{"compound": "Zn5MgS3Se3", "space_group": "P3m1, No. 156", "method": "r²SCAN", "lowest optical phonon at the zone centre (negative if imaginary) [cm⁻¹]": 32.90}
{"compound": "Rh2TaHf3", "space_group": "P4/mmm, No. 123", "method": "r²SCAN", "volume [Å³/atom]": 18.0}